Calculated properties

Within HSE06 ΔSCF on r²SCAN+rVV10 geometries, a surface Si atom (bonded to 3 N, and to C of the adsorbate; 0.2 Å below the adsorbate-free surface's top heavy atom) beside reacted dicobalt hexacarbonyl tert-butylacetylene (split into C12H9Co2O6 (on N and Si) and H (on N)) on beta-Si3N4 (0001) (clean surface) (surface concentration Γ = 0.67 nm⁻²) (remark: its lab check passed, but had no case like this; the surface is metastable, as it has a lower form; other products may be lower) is found to have a Si 2p3/2 BE (vs. E_vac of the adsorbate-free surface, one-point calibration to experiment) of 107.27 eV and a Si 2p3/2 core-level shift with respect to the substrate line of 0.46 eV.